First-principles data

## hydrogen-terminated Si(001) 2×1 surface, band of the Ge-H stretch of GeH2 bonded to two Si (4 modes per cell) at the reacting site before the step H* + H* → H2(g) (with one atom from each of two neighbouring top atoms that aren't dimerised (GeH-H and GeH-H); each site atom also has an outer H), lateral cell size 2.4 nm²
rev-vdW-DF2 results
average interatomic distance in the bonds that stretch: 1.548 Å